{"compound": "Cr3P", "space_group": "I-4", "system": "biaxial ε∥ = +0.5%, (001) plane", "method": "DFT (LDA)", "remark": "doubtful: the average over energy may be far from the value at the Fermi level itself, and can even change the other way", "density of states within about 0.4 eV of the Fermi level [states/eV per atom]": 1.024}
{"compound": "ThFe4Al8", "space_group": "I4/mmm", "method": "DFT-PBEsol", "density of states within about 0.4 eV of the Fermi level [states/eV per atom]": 0.582, "spin polarisation near the Fermi level [%]": -27.89, "shear modulus (Hill average) [GPa]": 93.80, "Young's modulus (Hill average) [GPa]": 229.0, "elastic constant C11 [GPa]": 297.9, "elastic constant C12 [GPa]": 51.87}
{"compound": "NbW3S7Se", "space_group": "Cm", "method": "vdW-DF2", "density of states within about 0.4 eV of the Fermi level [states/eV per atom]": 0.237}
{"compound": "V2O5", "space_group": "Pmm2", "method": "DFT (LDA)", "density of states within about 0.4 eV of the Fermi level [states/eV per atom]": 0.166}
{"compound": "WSiC2", "space_group": "Cm", "system": "biaxial ε∥ = -2.4%, (001) plane", "method": "DFT-r2SCAN", "density of states within about 0.4 eV of the Fermi level [states/eV per atom]": 0.305, "energy relative to the unstrained cell [meV/atom]": 22.23, "mean in-plane stress, positive in tension [GPa]": -12.85}
{"compound": "Ag6SbAsO8", "space_group": "P23", "method": "DFT-PBEsol", "density of states within about 0.4 eV of the Fermi level [states/eV per atom]": 0.368}
{"compound": "CoCu", "space_group": "R-3m", "method": "DFT-PBEsol", "density of states within about 0.4 eV of the Fermi level [states/eV per atom]": 1.000, "spin polarisation near the Fermi level [%]": -64.59, "largest spin moment on one atom [μB]": 1.519}
{"compound": "Nb2CN", "space_group": "Imma", "method": "DFT-PBE", "density of states within about 0.4 eV of the Fermi level [states/eV per atom]": 0.435, "energy relative to the P4/nmm order [meV/atom]": -15.54}
{"compound": "NbMo3Se8", "space_group": "P-6m2", "method": "WC", "density of states within about 0.4 eV of the Fermi level [states/eV per atom]": 0.217}
{"compound": "ZrPbSe4", "space_group": "P-3m1", "method": "DFT-PBE", "density of states within about 0.4 eV of the Fermi level [states/eV per atom]": 0.400}
{"compound": "elemental iron (Fe)", "space_group": "I4/mmm", "system": "biaxial ε∥ = +1.6%, (001) plane", "method": "DFT (LDA)", "density of states within about 0.4 eV of the Fermi level [states/eV per atom]": 1.535, "largest spin moment on one atom [μB]": 1.224, "experiment": "unstrained Fe (γ, Fm-3m): ordered moment 0.7 μB (for Fe, neutron diffraction)"}
{"compound": "Hf4S5SeTe2", "space_group": "P3m1", "system": "at 2 GPa", "method": "PBE+D3(BJ)", "density of states within about 0.4 eV of the Fermi level [states/eV per atom]": 0.437}